Computed values

Zn solute at the Σ3 (112)[1-10] STGB in fcc Rh, area per solute atom of 0.71 nm² by DFT-r2SCAN (remark: not checked against measurements) => solute segregation energy at the as-cleaved fracture surface, no redistribution to more stable sites, relative to a substitutional site in bulk Rh (negative means attraction to the surface) -0.56 eV